DFT results

According to DFT (LDA), a 2D slab of gamma-InSe (2-layer stack) has an ionization potential of 5.8 eV.

According to r²SCAN+rVV10, a 2D slab of W3S4Se2 [Cm] (2-layer stack) (remark: doubtful) has an ionization potential of 4.8 eV.